GaAs, H$_{\mathrm{i}}$, charge 0, spin 1/2, about C3v symmetry, nucleus: As with 1 H at 1.71 Å and 3 Ga at 2.42 Å, with the most spin / r2SCAN on HSE06 geometries (remark: this charge is never the stable one) / quadrupole coupling eQVzz/h of ⁷⁵As 67.0 MHz / net spin on the atom (in its Voronoi cell) 0.333 electrons